First-principles data

trigonal C3GeSi3Sn in P3m1 was studied in PBEsol, where its electronic density of states near the Fermi level (within about 0.4 eV) equals 0.178 states/eV per atom.
Within r2SCAN, orthorhombic La2Rh2Au intermetallic in Cmmm is found to have a V/N of 23 A^3/atom.
Within PBEsol, the (010) surface of Ba2BiSbO6 in C2/m (12.0 Å film) is found to have a CBM depth below vacuum of 3.5 eV.
the rhombohedral CdPbSTe(11-20) surface in R3m (6.3 Å slab) was studied in r2SCAN, where its average nearest-neighbor distance ⟨d_NN⟩ equals 2.681 Å, its geometric slab thickness excluding atomic radii equals 5.351 Å and its minimum nearest-neighbour distance equals 2.515 Å.
Within PET-OMAD-S (machine-learned potential), the V_Sb⁰ defect (site 1 of 3) in monoclinic AsSb3Te3 in C2/m (supercell size: 42 atoms, reference: pure elements) (remark: doubtful: it includes the strain energy of another functional's geometry) is found to have an energy of formation of 1.0 eV.
hexagonal sodium lithium oxide (NaLiO2) in P6_3/mmc was studied in PBEsol, where its V/N equals 10 A^3/atom.
A (010)-oriented slab of Sb2Sc3Te (film thickness ~12 Å, {110}-oriented with respect to the parent cubic axes, As in place of the outermost Sb) was studied in optB88-vdW, where its electronic density of states near the Fermi level (within about 0.2 eV) equals 0.750 states/eV per atom.
The (10-10) surface of Pd2Ag7 in P-31m (8.5 Å film) was studied in GAM, where its theoretical band-gap energy equals 0.0 eV.
Within rVV10, a 2D sheet of monoclinic Ga4SSe3 in C2/m (2-layer-thick film) is found to have a cleavage energy E_cl of 0.3 J/m^2.
Within r2SCAN, the Ag_Zn defect in cubic TiNbZn4 intermetallic in F-43m (1/16 substitution) is found to have an electronic density of states near the Fermi level (within about 0.4 eV) of 0.962 states/eV per atom.
A (101)-oriented slab of Sc5Pd4Al intermetallic (film thickness ~10 Å, {510}-oriented with respect to the parent cubic axes, Au in place of the outermost Pd) was studied in r2SCAN-L, where its work function Φ equals 3.7 eV.
orthorhombic lithium thallium chloride (Li2TlCl3) in Immm was studied in HSE06, where its a equals 4.158 Å, its b lattice parameter equals 5.238 Å, its lattice parameter c equals 12.60 Å, its crystal density equals 3.929 g/cm3, its average nearest-neighbor distance ⟨d_NN⟩ equals 2.570 Å and its minimum nearest-neighbour distance equals 2.408 Å.
the rhombohedral Mg2Se2Te3Zn3(11-20) surface in R3m (6.4 Å slab) was studied in LDA, where its theoretical band-gap energy equals 2.0 eV.
Within HSE06, the (11-20) facet of rhombohedral RuCo2PtAl4 intermetallic in R-3m (8.3 Å slab) (remark: doubtful: it includes the strain energy of another functional's geometry) is found to have a specific surface energy of 2.2 J/m^2.
The (10-10) facet of trigonal Fe7GaAl4 intermetallic in P-3m1 (10.5 Å slab) was studied in PBEsol, where its total magnetic moment per atom equals 1.1 μB per atom.
Within HSE06, the (11-20) facet of trigonal indium gallium aluminum phosphide (InGa2AlP4) in P3m1 (5.9 Å slab) is found to have an average nearest-neighbor distance ⟨d_NN⟩ of 2.356 Å, a geometric slab thickness excluding atomic radii of 4.591 Å and a minimum nearest-neighbour distance of 2.298 Å.
The H_i⁰ defect in orthorhombic zirconium boride (Zr3B4) in Immm (supercell size: 35 atoms) was studied in r2SCAN, where its electronic density of states near the Fermi level (within about 0.4 eV) equals 0.360 states/eV per atom.
Within r2SCAN+rVV10, trigonal FeIO6Rb in P312 (remark: doubtful: it includes the strain energy of another functional's geometry) is found to have a formation energy per atom of -1.1 eV/atom.
N substituting for S (next to 2 Nb and 1 Ta) in a sheet of HfTaNb2S8 (1 in 24) was studied in r2SCAN, where its a equals 3.461 Å, its b lattice parameter equals 11.94 Å, its z_max − z_min of the atomic positions equals 3.143 Å, its average distance from the dopant site to its 3 nearest neighbors equals 2.013 Å and its areal strain based on area per atom equals 0.167 %.
The V_Al⁰ defect (site 2 of 2) in rhombohedral bismuth iron aluminum oxide (BiFeAl2O6) in R3 (supercell size: 40 atoms, reference: pure elements) was studied in r2SCAN (remark: not the ground state; doubtful), where its energy of formation equals 9.7 eV.
Within PBEsol, trigonal lanthanum gold arsenide (LaAuAs) in P3m1 is found to have an a of 4.383 Å, a lattice parameter c of 4.162 Å, a crystal density of 9.853 g/cm3, an average nearest-neighbor distance ⟨d_NN⟩ of 2.757 Å and a minimum nearest-neighbour distance of 2.550 Å.
Within LDA, the (100) facet of orthorhombic Co2Cu5 intermetallic in Immm (4.9 Å slab) (remark: doubtful) is found to have an electronic density of states near the Fermi level (within about 0.2 eV) of 1.139 states/eV per atom and a spin polarisation near the Fermi level of -70.29 %.
Within HSE06+D3, a 2D sheet of monoclinic Hf2PtSe4Te2 in Cm (number of layers: 1) (remark: doubtful) is found to have an ionization potential (IP) of 5.1 eV.
Within HSE06, the (101) facet of tetragonal FeIr3Ga2 intermetallic in P4/mmm (5.7 Å slab) is found to have a theoretical band-gap energy of 0.0 eV.